1. Pt4LaB (P6/mmm): r²SCAN+rVV10 calculated electronic band gap 0.0 eV